{"formula": "CaI2", "sg": "Pnnm", "xc": "GW (G0W0 from PBE)", "computed smallest direct gap [eV]": 5.510}
{"formula": "orthorhombic Fe₂CoPd₃Ni₂ intermetallic", "sg": "Amm2", "xc": "EAM (force field)", "lowest zone-centre optic mode frequency (negative when imaginary) [cm⁻¹]": 82.51}